DFT results

With DFT (LDA), we obtain for GePbC2 in P-6m2 a Voigt–Reuss–Hill shear modulus of 38.32 GPa, a Young's modulus (Voigt–Reuss–Hill average) of 97.79 GPa, a C11 of 317.0 GPa, a C12 of 155.2 GPa and a C13 of 15.27 GPa.